a-HfO2 with F coverage of 6.7 nm⁻², N atom (bonded to N and O) of intact adsorbed N2O, coverage 0.84 per nm² / r²SCAN ΔSCF on r²SCAN+rVV10 geometries (remark: not checked against measurements; one small patch, and a learned potential made the glass; the surface is metastable, as it has a lower form; less sure, as electrons probably drifted into a level that the hole pulls down) / core-level N 1s binding-energy shift (relative to N bonded to N and O in gaseous N2O) -0.50 eV / final-state (screening) part of the N 1s shift (relative to N bonded to N and O in gaseous N2O) -1.62 eV